Calculated properties

FeCoB in Pmma; r2SCAN; formation energy from the elements: -0.2 eV atom⁻¹